Calculated properties

| compound | case | method | remark | interlayer relaxation between cation layers 7 and 8 relative to the bulk (numbered from the positive polar surface) [%] |
|---|---|---|---|---|
| free-standing (101) slab of polar orthorhombic (Pca21) Hf₀.₅Zr₀.₅O₂ with 8 cation layers | polar axis c, Hf and Zr in alternate planes, with 1 × (O replaced by 2 F) on each face per 37 Å² cell | r2SCAN+rVV10 | not checked against measurements; it may have no barrier to the lower form; only metastable | -8.2 |
| free-standing (011) slab of polar orthorhombic (Pca21) HfO₂ with 8 cation layers | polar axis c, at +1.5% biaxial strain, with 1 × (OH⁻ added on the positive face and H⁺ added on the negative face) per 38 Å² cell | r2SCAN+rVV10 | not checked against measurements | -11.4 |
| free-standing (011) slab of polar orthorhombic (Pca21) ZrO₂ with 8 cation layers | polar axis c, with 1 × (F⁻ added on the positive face and H⁺ added on the negative face) per 38 Å² cell | r2SCAN+rVV10 | not checked against measurements | -9.7 |